initially clean Mo(110) surface with F at a coverage of 4.8 × 10¹⁴ cm⁻², recoil ejection of MoF from the surface, MoF incl. shared ligands, outward surface-normal recoil of 9.81 eV (one trajectory), 10 Mo-Mo, 1 Mo-F, 2 F-Mo surface bonds, Mo 1.37 Å below the top atom, 0.84 nm² cell, 0 K | r²SCAN molecular dynamics | force pulling the MoF back (at 145.31 fs) 1.29 eV/Å | force pulling the MoF back (at 187.81 fs) 0.80 eV/Å | force pulling the MoF back (at 253.19 fs) 0.24 eV/Å